Simulation summary

formula, case, functional, remark, average Bader charge on surface H2O groups coordinated to 2 metal atoms [e]
6-cation-layer (01-11) free-standing slab of La2O3 in the hexagonal P-3m1 phase, "8 H2O adsorbed per side per 55 Å², (2×1) surface unit cell, indices of the 3.9 × 3.9 × 6.1 Å bulk cell", r²SCAN+rVV10, not checked against measurements, -0.06